Calculated properties

r2SCAN run on CsRbTeF6 (P3, #143) finished: bandgap (r2SCAN, SOC not included) = 5.26 eV
r2SCAN run on Ba2GeSe4 (P21/m, #11) finished: bandgap (r2SCAN, SOC not included) = 1.85 eV
r2SCAN run on LaGeF7 (P21/c, #14) finished: bandgap (r2SCAN, SOC not included) = 7.24 eV
r2SCAN run on CuSc2NpO8 (C2/m, #12) (remark: Its Cu is formally divalent, but has no moment here. Opposed spins weren't tried, and may lie lower and have a far wider gap, so this state and its values may be false) finished: bandgap (r2SCAN, SOC not included) = 0.59 eV